formula & system & theory & remark & segregation energy from a substitutional site in bulk W (negative if bound) (most stable site) [eV] \\
\hline
Mg at the Σ5 (210)[001] symmetric tilt grain boundary in bcc W & one solute atom per 0.90 nm² & PBEsol & the same calculation in r2SCAN missed its lab check & -0.73 \\